Calculated properties

| crystal | symmetry | case | method | result |
|---|---|---|---|---|
| Fe2CoPd (110) | P4/mmm | 7.6 Å slab | revPBE | net moment 1.98 μB per atom |
| ordered WS0.25Se1.75 | P3m1 | arsenic at the selenium position (site 2 of 7), sublattice concentration 1/21 | PBE+D3(BJ) | lattice constant a 3.267 Å; lattice constant c 25.30 Å; mean distance from the doped site to its 3 nearest neighbours 2.538 Å; change in volume per atom -0.308 % |
| MgAl2 | I4/mmm | - | RPBE | density of states within about 0.4 eV of the Fermi level 0.433 states/eV per atom |
| Ti2Mo3 | - | film, in (100) orientation,, ~13 Å thick ({211} of the parent cubic lattice) | RPBE | work function 3.30 eV |
| NbSSe | R3m | - | PBE+D3(BJ) | volume 19.7 Å³ per atom |
| silicon(IV) oxide (SiO2) | Pna21 | neutral oxygen vacancy (site 1 of 2), O-rich environment, 24 atoms per supercell | PBE+D3(BJ) | defect formation energy 4.79 eV |
| wurtzite boron monophosphide (10-10) | - | 11.0 Å slab | r2SCAN meta-GGA | ionization potential 5.15 eV |
| zinc tungsten oxide (ZnWO4) | P2/c | (010)-oriented surface, 17.5 Å slab | HSE06@PBE | electron affinity 3.72 eV |